SevenNet-0 (machine-learned potential) gives Li16Ta2N8O [R-3] a mean atomic volume of 10 Å3/atom.

revTPSS gives HoAs [Fm-3m] (-3% biaxial strain in the (110) plane) (remark: not the ground state) a net spin moment of 2.0 Bohr magnetons per atom.

DFT-LDA predicts that CdZn5Se6 [#156] has a Voigt–Reuss–Hill shear modulus of 26.85 GPa, a Young's modulus (Voigt–Reuss–Hill average) of 71.18 GPa, an elastic stiffness coefficient c11 of 104.2 GPa, an elastic stiffness coefficient c12 of 52.04 GPa and an elastic stiffness coefficient c13 of 42.31 GPa.

DFT (PBEsol) predicts that MnCo2Pt3Ni2 [#99] has a ΔHf of 0.0 eV per atom.

DFT (PBE) gives thiospinel CuIr2S4 [Fd-3m] (-3% biaxial strain in the (001) plane) (remark: doubtful) a density of states N(E) averaged over approximately EF ± 0.4 eV of 0.490 states/eV per atom.

DFT (PBEsol) gives ordered WGe0.5Si1.5 [#8] (+1% [001] uniaxial strain) a computed band-gap energy of 0.0 eV.

SevenNet-l3i5 (machine-learned potential) gives Al3NiN [#221] a Voigt–Reuss–Hill shear modulus of 63.68 GPa, a Young's modulus (Voigt–Reuss–Hill average) of 175.2 GPa, an elastic stiffness coefficient c11 of 349.4 GPa, an elastic stiffness coefficient c12 of 178.0 GPa, an elastic stiffness coefficient c44 of 52.11 GPa and a Poisson's ratio (Voigt–Reuss–Hill average) of 0.376.

In experiments on unstrained Ni3Fe (Cu3Au type, Pm-3m), the ordered moment is 2.97 μB (for Fe, ordered, neutron diffraction). DFT (PBE) gives L12 Ni3Fe (+1% isotropic strain within the (001) plane) a density of states N(E) averaged over approximately EF ± 0.2 eV of 0.736 states/eV per atom, a spin polarisation in the vicinity of the Fermi level of -59.03 %, a largest on-site spin moment of 2.952 μB, a strain energy of 1.579 meV/atom and a mean in-plane stress σ∥ (positive = tensile) of 2.365 GPa.